Q: What does RPBE give for a freestanding sheet of Ge₂SbAlS₅ (remark: doubtful)?
A: The valence band maximum below the vacuum level is 4.65 eV.

Task: estimate the DFT (PBE) result for a freestanding sheet of GeSSe (remark: doubtful).
Answer: valence band maximum below the vacuum level 5.65 eV